Simulation summary

## ZnNiSi2O6 (C2/c)
GGA-PBE results
mean Zn-site bond distance (CN = 8): 2.496 angstrom